Relaxed structures from a DFT study of the aqueous cleavage of the Si-N bond of Si(NH2)3-NH2 (a cluster model of silicon nitride) by F⁻; 2 further explicit waters

They can include metastable forms and fragments. Learned potentials proposed many of the starting structures.

The reactants' complex (1 F, 12 H, 4 N, 2 O and 1 Si atoms, charge -1, singlet), relaxed in B3LYP-D4 in a continuum of water:
20
pbc="F F F"
N -1.164 -0.603 -0.384
Si -0.66 1.023 -0.042
N -1.829 1.568 1.092
N 1.011 0.821 0.381
N -0.614 2.237 -1.255
F 2.049 -3.116 0.152
O 0.003 -2.41 1.57
O 2.225 -1.086 -1.442
H -2.162 -0.758 -0.525
H -0.648 -1.097 -1.112
H -1.808 2.531 1.418
H -2.149 0.947 1.832
H 1.214 0.184 1.151
H 1.565 1.669 0.501
H 0.113 2.217 -1.967
H -1.482 2.603 -1.639
H -0.472 -1.786 0.974
H 0.8 -2.696 1.034
H 2.167 -1.886 -0.84
H 1.839 -0.36 -0.9

The products' complex (1 F, 12 H, 4 N, 2 O and 1 Si atoms, charge -1, singlet), relaxed in B3LYP-D4 in a continuum of water:
20
pbc="F F F"
N 1.085 -0.609 1.191
Si -0.486 0.161 1.088
N -0.777 1.391 -0.159
N -1.781 -0.435 2.109
N 0.896 -1.356 -2.471
F -0.949 -1.09 -0.122
O -0.033 1.444 2.238
O 1.4 1.365 -1.946
H 1.884 -0.053 1.486
H 0.211 -1.428 -1.709
H -1.492 1.153 -0.845
H -0.962 2.33 0.191
H 0.282 1.086 3.079
H -2.499 -1.034 1.71
H 1.36 -1.28 0.48
H 1.322 0.413 -2.224
H -2.172 0.181 2.816
H 0.425 -1.631 -3.336
H 1.62 -2.055 -2.296
H 0.664 1.448 -1.276

An intermediate (1 F, 12 H, 4 N, 2 O and 1 Si atoms, charge -1, singlet), relaxed in B3LYP-D4 in a continuum of water:
20
pbc="F F F"
N -0.348 0.332 -1.708
Si -0.898 0.381 -0.041
N -0.455 -0.948 1.071
N 0.599 1.359 0.466
N -2.061 1.574 0.51
F -2.296 -0.636 -0.548
O 1.313 -2.583 -0.207
O 2.838 -0.123 0.004
H -0.759 -0.342 -2.347
H 0.639 0.465 -1.911
H -1.239 -1.515 1.391
H 0.096 -0.675 1.885
H 0.578 1.633 1.451
H 0.684 2.234 -0.056
H -3.029 1.527 0.202
H -1.77 2.536 0.66
H 0.611 -2 0.241
H 1.022 -2.655 -1.128
H 2.016 0.451 0.186
H 2.462 -1.017 -0.121

An intermediate (1 F, 12 H, 4 N, 2 O and 1 Si atoms, charge -1, singlet), relaxed in B3LYP-D4 in a continuum of water:
20
pbc="F F F"
N -0.08 0.498 1.688
Si 0.81 0.757 0.212
N 1.026 2.35 -0.454
N 1.401 -0.638 -0.692
N -0.914 0.608 -0.779
F 2.303 0.875 1.088
O -2.35 -1.713 -0.205
O -0.06 -2.894 0.304
H 0.443 0.252 2.524
H -0.975 0.014 1.679
H 1.728 2.964 -0.052
H 0.257 2.886 -0.846
H 2.411 -0.768 -0.674
H 1.081 -0.753 -1.653
H -0.788 0.655 -1.794
H -1.543 1.379 -0.539
H -1.449 -0.285 -0.569
H -2.87 -1.539 0.593
H -0.976 -2.482 0.15
H 0.545 -2.165 0.018
